Simulation summary

At the LAK on r²SCAN geometries level, Zn2SnO4 (P4122) doped to 1.5×10²¹ cm⁻³ with Ta on the Sn sublattice (12.5% of sites) (periodic charge-neutral doping, pristine r2SCAN lattice constants, SOC not included) (remark: the same calculation in HSE06 missed its lab check) shows an optical band gap widening of the undoped host with the same number of electrons in the rigid-band model of 1.357 eV, an optical effective mass of the undoped host in the rigid-band approximation at the same electron concentration of 0.466 m_0 and a bare plasma frequency ω_p of the pristine host under rigid-band n-type doping to the same carrier density of 2.14 eV.

According to HSE06 on r²SCAN geometries, P-4m2 GaAlAs2 with 6.8×10²⁰ C atoms/cm³ occupying 3.12% of the As positions (periodically doped ordered alloy, neutral impurities, r2SCAN cell parameters from before doping, excluding SOC) (remark: this method missed its lab check) has an upward shift of the absorption onset energy of 0.127 eV, a hole effective mass from the plasma frequency of 0.480 m_0 and a plasma energy E_p without background dielectric screening of 1.40 eV.

According to HSE06 on r²SCAN geometries, InSb (space group F-43m) doped with 9.0×10²⁰ cm⁻³ Cd occupying 6.25% of the In sublattice (neutral dopant repeated periodically, cell clamped at the dopant-free r2SCAN+rVV10 lattice, SO coupling ignored) (remark: this method missed its lab check) has a Burstein–Moss shift of the undoped host at the same hole concentration in the rigid-band approximation of 0.608 eV, a hole optical mass from rigid-band filling of the pure host to the same carrier concentration of 0.393 m_0 and a rigid-band unscreened plasma energy of the pristine host at equal hole density of 1.78 eV.

According to r²SCAN, MgZnO2, Pmc2₁ phase, with 6.25% of O replaced by H (2.6 × 10^21 cm^-3) (ordered alloy, periodic array of neutral dopants, site beside 2 Mg and 2 Zn, at the undoped r2SCAN lattice, site symmetry m, no spin-orbit coupling) (remark: the same calculation in HSE06 missed its lab check; another form is close in energy, and other methods may prefer it) has an optical band gap widening of the undoped host with the same number of electrons in the rigid-band model of 1.588 eV, an optical effective mass of the undoped host in the rigid-band approximation at the same electron concentration of 0.601 m_0 and a bare plasma frequency ω_p of the pristine host under rigid-band n-type doping to the same carrier density of 2.46 eV.

At the TASK on r²SCAN geometries level, Ge (Fd-3m) with V on 1.56% of the Ge sites (6.8×10²⁰ cm⁻³) (periodic array of neutral dopants, at the undoped r2SCAN lattice, no spin-orbit coupling, conduction band edge taken at L) (remark: the same calculation in HSE06 missed its lab check) shows a Burstein–Moss shift of the undoped host at the same hole concentration in the rigid-band approximation of 0.671 eV, a hole optical mass from rigid-band filling of the pure host to the same carrier concentration of 0.267 m_0 and a rigid-band unscreened plasma energy of the pristine host at equal hole density of 1.88 eV.

According to HSE06 on r²SCAN geometries, InSb (space group F-43m) doped with 4.5×10²⁰ cm⁻³ Te occupying 3.12% of the Sb sublattice (neutral dopant repeated periodically, cell clamped at the dopant-free r2SCAN+rVV10 lattice, SO coupling ignored) (remark: this method missed its lab check) has an optical band gap widening of the undoped host with the same number of electrons in the rigid-band model of 1.046 eV, an optical effective mass of the undoped host in the rigid-band approximation at the same electron concentration of 0.177 m_0 and a bare plasma frequency ω_p of the pristine host under rigid-band n-type doping to the same carrier density of 1.87 eV.

According to r²SCAN, MgZnO2, Pmc2₁ phase, with 12.5% of Zn replaced by Ce (2.6 × 10^21 cm^-3) (periodically doped ordered alloy, neutral impurities, r2SCAN cell parameters from before doping, excluding SOC) (remark: the same calculation in HSE06 missed its lab check; dopant states pin the Fermi level, so the carrier count is an estimate) has an optical band gap widening of the undoped host with the same number of electrons in the rigid-band model of 1.377 eV, an optical effective mass of the undoped host in the rigid-band approximation at the same electron concentration of 0.557 m_0 and a bare plasma frequency ω_p of the pristine host under rigid-band n-type doping to the same carrier density of 2.22 eV.

According to LAK on r²SCAN geometries, P-4m2 GaAlAs2 with 6.8×10²⁰ Se atoms/cm³ occupying 3.12% of the As positions (periodically doped ordered alloy, neutral impurities, r2SCAN cell parameters from before doping, excluding SOC) (remark: the same calculation in HSE06 missed its lab check; the sampled k-points may miss some valleys) has an optical bandgap increase of the undoped host with as many excess electrons in a homogeneous neutralizing background of 0.248 eV, an optical effective mass m*_opt of the dopant-free host with as many extra electrons and a uniform neutralizing background of 0.354 m_0 and an intraband plasma frequency of the pure host at equal electron doping with a homogeneous neutralizing background of 1.63 eV.